Computed values

| Crystal | Symmetry | System | Method | Remark | Result |
|---|---|---|---|---|---|
| RbTl2TaO4 (rubidium thallium tantalum oxide) | Cm, No. 8 | - | HSE | - | theoretical minimum direct band gap 4.350 eV |
| Ba2SrO3 (barium strontium oxide) | P-3m1, No. 164 | - | GGA-PBEsol | - | theoretical minimum direct band gap 2.227 eV |
| Sr4SeS2Te | Pmmm | - | HSE | - | theoretical minimum direct band gap 2.867 eV |
| CaAl2As2 (calcium aluminum arsenide) | R-3m, No. 166 | - | GW (G0W0 from r2SCAN) | - | theoretical minimum direct band gap 1.902 eV |
| ZnBi2Te (zinc bismuth telluride) | R3m, No. 160 | lattice parameters set to ZnSb2Te values | r2SCAN+D3(BJ) | doubtful: the gap is so narrow that the bands may be crossed or inverted | theoretical minimum direct band gap 0.450 eV |
| ZnIn2SnN4 (zinc indium tin nitride) | I-4, No. 82 | - | HISS | - | theoretical minimum direct band gap 1.657 eV; hole effective mass (harmonic mean over directions) 0.317 m_0 |
| ZnH2CdO2Cl2 | P3m1, No. 156 | - | LDA | - | theoretical minimum direct band gap 2.372 eV |
| Ba3Be3AsP2H3 | R3, No. 146 | - | HSE | - | theoretical minimum direct band gap 2.659 eV |